Computed values

Compound, Method, Nearest-neighbour N_ads–Al_surf distance [Å], Length of the C–N bond in the adsorbed state [Å]
HN(CH3)2 adsorbed on Al-terminated Ni2Al3(10-11), rev-vdW-DF2, 2.11, 1.48